Calculated properties

Formula & Case & Functional & Remark & ΔE$_{ads}$ for the molecularly adsorbed state (negative = stable) [eV] \\
\hline
bare W(110) & HfI4 adsorbed on a full inhibitor layer of butanethiol (bound by BuSH → C4H9S* + ½ H2; 6.1 per nm²), less one molecule per cell,, 1.48 nm² cell & r²SCAN+rVV10 & not checked against measurements; the reference layer relaxed to a lower form & -0.55 \\
clean ruthenium (0001) surface & bis(1-dimethylamino-2-propoxo)copper adsorbed, 1.57 nm² cell & r²SCAN+rVV10 & the adsorbed molecule has a nearly broken bond & -4.49 \\